DFT results

We ran r2SCAN meta-GGA on AlBiS2 in P-1 and found that its computed band gap is 0.0 eV.
We ran rMS-RPBEl on CaCu4Zn4 in I4/m and found that its computed band gap is 0.0 eV.
When the (100) surface of TiNiGe2 in P4/nmm (5.5 Å film) is calculated with HSE03, the computed band gap is 0.0 eV.
We ran rMS-RPBEl on the (010) surface of Zr2AlSi2 in C2/c (film thickness 7.8 Å) and found that its computed band gap is 0.0 eV.